Simulation summary

formula  theory  remark  shortest bond from adsorbate Cu to surface Al [Å]  shortest bond from adsorbate Cu to surface Cu [Å]  shortest bond from adsorbate C to surface Al [Å]  longest C-C bond length within the adsorbate [Å]
Cu(CH3CH(CH2)CH3) adsorbed on Al/Cu-terminated θ-CuAl2(101)  rev-vdW-DF2  a bond is so stretched that an adsorbate may be little more than its pieces  2.38  2.54  2.06  1.54